crystal; case; functional; remark; transition-state energy (relative to the separated reactants) [eV]; activation barrier (from the adsorbed state) [eV]; reaction energy (from the separated reactants to the adsorbed products) [eV]
amorphous TiO2 with 4.1 OH per nm²; "reaction O-[C4H12NSi]* + HfCl4 → O-HfCl3* + [C4H12NSi]Cl* at a full inhibitor layer of bis(dimethylamino)dimethylsilane (bound by SiMe2(NMe2)2 + H* → SiC4H12N* + C2H7N; 2.0 per nm²), 1.46 nm² cell"; rev-vdW-DF2//r2SCAN+rVV10; "not checked against measurements; one patch of a glass that a learned potential made"; 0.00; 0.92; -0.52